| compound | system | functional | remark | bond distance R(Cu–O) [Å] | copper–oxygen bond distance to the adsorbate [Å] |
|---|---|---|---|---|---|
| bare (111) face of Cu2O | surface Cu atom (bonded to O, and to O of the adsorbate; 0.6 Å below the adsorbate-free surface's top heavy atom) beside intact adsorbed HCOOH, θ = 0.81 nm⁻² | r²SCAN+rVV10 | another termination may be more stable; the surface is metastable, as it has a lower form; partly dissociated, with a bond stretched by over 18%; includes a rearrangement of the slab | 1.85 | 1.85 |